Si (#12), neutral vacancy (VSi) (site 2 of 3), pure-element reservoirs, 54-atom supercell by PBEsol (remark: doubtful) -> E<sub>f</sub> 3.45 eV
ordered LiIn<sub>0.5</sub>Ga<sub>0.5</sub>S<sub>2</sub> (#82) by HSE06 -> V/N 21.4 Å3/atom
InGeTe<sub>3</sub> (#11), (010)-oriented surface, 10.6 Å slab by HSE06 -> DOS within ~0.2 eV of E<sub>F</sub> 0.241 states/eV per atom
Mg<sub>7</sub>InCu<sub>2</sub>Ga<sub>2</sub> (#24), well-separated dopants by r2SCAN+rVV10 (remark: doubtful: it includes the strain energy of another functional's geometry) -> binding energy E<sub>b</sub> of the defect pair (negative for attraction) 0.113 eV